GaAl2As2Sb in I-4m2, No. 119
functional: M06
calculated smallest direct gap: 2.133 eV